{"formula": "zinc-blende FeN", "case": "at 6 GPa", "xc": "GGA-PBE", "remark": "doubtful", "average DOS within approximately ±0.2 eV of the Fermi level [states/eV per atom]": 0.650, "average Fermi velocity [10⁵ m/s]": 3.651}